Calculated properties

| formula | symmetry | case | theory | remark | ¹⁷⁷Hf Fermi contact hyperfine interaction [MHz] | ¹⁷⁷Hf anisotropic hyperfine parameter b (A∥ = a + 2b) [MHz] |
|---|---|---|---|---|---|---|
| o-hafnium(IV) oxide | Pca2₁ | vacancy–zirconium complex (Vac_O–Zr_Hf), charge -1, spin 1/2, on the O site with 4 Hf at a mean 2.18 Å, about C1 symmetry, nucleus: Hf with 7 O at 2.04 to 2.22 Å, 3.93 Å from the atom with the most spin | r2SCAN on HSE06 geometries | hardly checked against measurements for such a metal; the electron may be partly the host's own; the orbital term is left out, and may be large; the isotropic part lacks core polarization | 8.15 | 0.36 |